Calculated properties

## TcAg2Cl6 (space group No. 148)
r2SCAN+rVV10 results
magnetic moment per atom: 0.00 μB/atom